When a C atom (bonded to H, 2 C and Zr; one of 5 alike) of intact adsorbed ZrCp(NMe2)3 on bare GaAs(110) (coverage 0.74 per nm²) is calculated with r2SCAN+rVV10, the C–H bond length is 1.08 angstrom, the shortest C–C bond length is 1.41 angstrom, the maximum C–C bond length is 1.42 angstrom, the C–Zr bond length is 2.52 angstrom and the z − z(top heavy atom of the adsorbate-free surface) is 3.0 angstrom.
We ran r2SCAN+rVV10 on a C atom (in C2H5Ga; bonded to 2 H, C and Ga) of reacted GaEt3 (split into C2H5Ga (on Ta), C2H5 (on Ta), C2H4 (on Ta) and H (on Ta)) on pristine Ta(110) (adsorbed at an areal density of 0.81/nm²) (remark: other products may be lower) and found that its C–H bond length is 1.09 angstrom, its C–C bond length is 1.53 angstrom, its C–Ga bond length is 1.97 angstrom and its z − z(top heavy atom of the adsorbate-free surface) is 4.1 angstrom.
When a C atom (in C4H10AlO; bonded to H, O and 2 C) of the adsorbed product of the step AlMe2(OiPr) → AlMe(OiPr)* + Me* on clean wurtzite ZnO(10-10) (adsorbed at an areal density of 0.75/nm²) is calculated with r2SCAN+rVV10 (remark: the product may have lower forms), the C–H bond length is 1.10 angstrom, the C–O bond length is 1.45 angstrom, the shortest C–C bond length is 1.51 angstrom, the maximum C–C bond length is 1.52 angstrom and the z − z(top heavy atom of the adsorbate-free surface) is 2.8 angstrom.
We ran r2SCAN+rVV10 on a C atom (bonded to 3 H and N; one of 2 alike) of intact adsorbed SiH3(NMe2) on bare CoSi2(111), ending in a Si-Co-Si trilayer (coverage 0.91 per nm²) (remark: at best metastable, as a reacted form is lower) and found that its C–H bond length is 1.09 angstrom, its C–N bond length is 1.50 angstrom and its z − z(top heavy atom of the adsorbate-free surface) is 2.6 angstrom.
We ran r2SCAN+rVV10 on a C atom (bonded to 3 H and C; C-C 1.48 Å) of intact adsorbed acetylacetone (enol) on surface-hydroxylated anatase TiO2(001) (4.7 OH_t/nm²) (adsorbed at an areal density of 0.78/nm²) (remark: the real surface's full reconstruction is left out) and found that its C–H bond length is 1.09 angstrom and its z − z(top heavy atom of the adsorbate-free surface) is 2.7 angstrom.
We ran r2SCAN+rVV10 on a C atom (in C6H14N; bonded to 3 H and C; one of 4 alike) of the adsorbed product of the step SiH3(NiPr2) → SiH3* + NiPr2* on bare TiN(100) (coverage 0.86 per nm²) (remark: the product may have lower forms) and found that its C–H bond length is 1.09 angstrom, its C–C bond length is 1.53 angstrom and its z − z(top heavy atom of the adsorbate-free surface) is 3.3 angstrom.
When a C atom (in CH3; bonded to 3 H, and to 3 Co of the surface) of reacted SiMe3(NHSiMe3) (split into C5H16NSi2 (on Co) and CH3 (on Co)) on pristine Co(0001) (adsorbed at an areal density of 0.68/nm²) is calculated with r2SCAN+rVV10 (remark: other products may be lower), the C–H bond length is 1.11 angstrom, the minimum C–Co bond distance to the substrate is 2.16 angstrom, the d_max(C–Co_surf) is 2.18 angstrom and the z − z(top heavy atom of the adsorbate-free surface) is 1.7 angstrom.
We ran r2SCAN+rVV10 on a C atom (bonded to 3 H and C; 2.3 Å above the adsorbate-free surface's top heavy atom) of intact adsorbed SiH2(NHtBu)2 on bare β-Si3N4 (0001) surface (adsorbed at an areal density of 0.67/nm²) (remark: the surface is metastable, as it has a lower form; partly dissociated, with a bond stretched by over 18%; at best metastable, as a reacted form is lower) and found that its C–H bond length is 1.09 angstrom and its C–C bond length is 1.53 angstrom.